Simulation summary

formula; symmetry; system; theory; magnetization M [μB per atom]
rhombohedral Hf2CrMn3; R-3m, #166; biaxially strained by +2.4% in the (10-10) plane; AM05; 0.32